Computed values

3C-SiC by DFT-PBE -> ΔE relative to R3m 0.35 meV atom⁻¹